Computed values

## rock-salt magnesium oxide, nearest-neighbor Sc_Mg–Li_Mg pair, charge state 0
DFT (r2SCAN) results
remark: such values missed their lab check, which had only other elements
initial-state Mg 2p binding-energy shift from the perfect crystal (mean over 3 atoms 3.8 Å from the defect's centre): -0.13 eV
initial-state Mg 2p binding-energy shift from the perfect crystal (one atom 4.3 Å from the defect's centre): -0.14 eV